Simulation summary

r²SCAN run on akimotoite (magnesium metasilicate) finished: lowest optical phonon frequency at Γ (imaginary shown as negative) = 289.4 cm^-1
GGA-PBEsol run on HgZnTe2 (P3m1) finished: lowest optical phonon frequency at Γ (imaginary shown as negative) = 22.26 cm^-1
GGA-PBE run on BiAs3Se2Te4, ultrathin sheet, on the lattice of BiSb3Se2Te4 finished: lowest optical phonon frequency at Γ (imaginary shown as negative) = -68.23 cm^-1
GGA-PBEsol run on RbAuSe (Cmcm, no. 63), +0.8% biaxial strain in the (100) plane finished: lowest optical phonon frequency at Γ (imaginary shown as negative) = 10.23 cm^-1, ⟨ε_∞⟩ = 4.803, n_∞ (orientational average) = 2.192
PBE+D3(BJ) run on Mo4SSe4Te3 (P3m1), +3% biaxial strain in the (0001) plane finished: lowest optical phonon frequency at Γ (imaginary shown as negative) = 18.18 cm^-1
GFN1-xTB (tight binding) run on zirconium disulfide (ZrS2), ultrathin sheet, -1% biaxial strain in its plane finished: lowest optical phonon frequency at Γ (imaginary shown as negative) = 171.9 cm^-1
GGA-PBE run on Cu2ScAlO4 (P-3m1, no. 164) finished: lowest optical phonon frequency at Γ (imaginary shown as negative) = 61.98 cm^-1
GGA-PBEsol run on AgCu2Co (P-6m2, no. 187) finished: lowest optical phonon frequency at Γ (imaginary shown as negative) = 58.26 cm^-1
PET-MAD-S 1.6 (machine-learned potential) run on Ge, sheet finished: lowest optical phonon frequency at Γ (imaginary shown as negative) = -109.5 cm^-1
r²SCAN run on Cu3Sn (P63/mmc) finished: lowest optical phonon frequency at Γ (imaginary shown as negative) = 85.55 cm^-1
PBE+D3(BJ) run on AlCu2InO4 (P-3m1), -2.4% biaxial strain in the (0001) plane, other dimensions held finished: lowest optical phonon frequency at Γ (imaginary shown as negative) = 19.79 cm^-1
MACE-MPA-0 (machine-learned potential) run on Co2RhPt (P3m1) finished: lowest optical phonon frequency at Γ (imaginary shown as negative) = 36.05 cm^-1
GGA-PBE run on NiSe (P63mc) finished: lowest optical phonon frequency at Γ (imaginary shown as negative) = 54.29 cm^-1
MACE-MPA-0 (machine-learned potential) run on Li3V2SbO6 (C2/m, no. 12) finished: lowest optical phonon frequency at Γ (imaginary shown as negative) = -128.8 cm^-1
PBE+D3(BJ) run on Bi4S3Te3 (R3m) finished: lowest optical phonon frequency at Γ (imaginary shown as negative) = 19.49 cm^-1
GGA-PBE run on magnesium orthosilicate (Mg2SiO4) (Fd-3m, no. 227), +5.4% shear strain between [001] and [110] finished: lowest optical phonon frequency at Γ (imaginary shown as negative) = 185.8 cm^-1
r²SCAN run on HgZnSSe (R3m, no. 160) finished: lowest optical phonon frequency at Γ (imaginary shown as negative) = 29.42 cm^-1
PET-OMat-S (machine-learned potential) run on Zr2Ti2CoPt (C2/m, no. 12) finished: lowest optical phonon frequency at Γ (imaginary shown as negative) = 56.32 cm^-1
PET-MAD-S 1.6 (machine-learned potential) run on anatase (titanium dioxide) finished: lowest optical phonon frequency at Γ (imaginary shown as negative) = 119.2 cm^-1
GGA-PBEsol run on antifluorite lithium telluride, -4.5% uniaxial strain along [001], other dimensions held finished: lowest optical phonon frequency at Γ (imaginary shown as negative) = 274.9 cm^-1, ⟨ε_∞⟩ = 5.195, n_∞ (orientational average) = 2.279, linear birefringence (e-ray index minus o-ray index) = -0.022
MACE-MPA-0 (machine-learned potential) run on Mn6PbGeC2 (P4/mmm, no. 123) finished: lowest optical phonon frequency at Γ (imaginary shown as negative) = 77.16 cm^-1
SevenNet-l3i5 (machine-learned potential) run on CoPt2NiSi4 (Pm, no. 6) finished: lowest optical phonon frequency at Γ (imaginary shown as negative) = 69.05 cm^-1
GGA-PBEsol run on MoSi3C4 (P3m1, no. 156) finished: lowest optical phonon frequency at Γ (imaginary shown as negative) = 74.50 cm^-1
GGA-PBEsol run on Li2InGaO4 (P2/m, no. 10) finished: lowest optical phonon frequency at Γ (imaginary shown as negative) = 38.56 cm^-1, ⟨ε_∞⟩ = 3.986, n_∞ (orientational average) = 1.996